DFT results

* MgPt₅P in P4/mmm, As-on-P substitution (AsP), 1 in 4: DFT (PBEsol) near-Fermi-level density of states (DOS, window half-width ≈ 0.4 eV) 0.422 states/eV per atom
* Co4NiCu in P3m1, (11-20) surface, 3.7 Å film: vdW-DF work function φ 4.07 eV
* Sr₃MgP in Pm3̄m, neutral vacant Mg site (VMg), 40-atom cell, from the pure elements: HSE06 hybrid DFT (remark: doubtful: it includes the strain energy of another functional's geometry) defect formation enthalpy ΔHf 0.32 eV
* strontium orthosilicate in Fddd, (001) surface, 16.1 Å film: PBEsol+D3(BJ) ionization energy 5.79 eV
* orthorhombic perovskite zinc metagermanate, Ti-on-Ge substitution (TiGe), 12.5% Ti: r2SCAN meta-GGA theoretical largest spacing between adjacent energy levels near the Fermi level 3.087 eV, theoretical energy gap between occupied and unoccupied states 3.087 eV
* Nb₂WGe₆ in C222: HSE06 hybrid DFT formation energy -0.23 eV atom⁻¹
* In4N2PSb in Amm2, S substituting for Sb, 1 in 4: MVS near-Fermi-level density of states (DOS, window half-width ≈ 0.4 eV) 0.083 states/eV per atom
* Ca₄AlSn₃ in C2/c: DFT-LDA near-Fermi-level density of states (DOS, window half-width ≈ 0.4 eV) 0.286 states/eV per atom
* MgMnTeO₆ in P312, neutral vacant O site (VO), 27-atom cell: r2SCAN meta-GGA (remark: not the ground state) net μ_spin per cell 9 μB, highest spin magnetic moment among all atomic sites 2.804 μB
* Ca2PbBr6, neutral Pb-on-Ca antisite in a sheet, 27-atom cell: HSE06 hybrid DFT thickness excluding van der Waals radii 3.323 Å, average outward displacement of the defect's nearest neighbors 0.120 Å, maximum atomic displacement in the host lattice 0.166 Å
* Zr₅Ru₄Cu in P4/mmm, (101) surface, 12.6 Å film: HSE06 hybrid DFT work function φ 3.59 eV
* cubic double perovskite Ba₂UZnO₆, Os-on-U substitution (OsU), 1 in 4: LDA+U net μ_spin per cell 2 μB, highest spin magnetic moment among all atomic sites 0.766 μB